Simulation summary

r2SCAN+D3(BJ) predicts that the AgAu₂Sn(0 0 1) surface in No. 63 (9.9 Å thick film) (remark: doubtful) has a density of states within about 0.2 eV of the Fermi level of 0.321 states/eV per atom.
SCAN predicts that a thin film exposing the (100) face of HfNi₄W (~8 Å thick ({001} of the parent tetragonal lattice)) has a density of states within about 0.2 eV of the Fermi level of 0.796 states/eV per atom.
PBE gives the Si₄TiV(0 1 0) surface in No. 38 (5.2 Å thick film) a density of states within about 0.2 eV of the Fermi level of 0.775 states/eV per atom.
PBE+D3(BJ) gives a free-standing 2D crystal of SSe₃SnTi in No. 8 (thickness of 3 layers) a density of states within about 0.2 eV of the Fermi level of 0.233 states/eV per atom.